First-principles data

1. Eu₂Zn₄Si₃Ge in #38: BLYP+U+SOC (remark: doubtful: it includes the strain energy of another functional's geometry) mixing enthalpy with respect to I4/mmm EuZn₂Si₂ and I4/mmm EuZn₂Ge₂ 2.336 meV/atom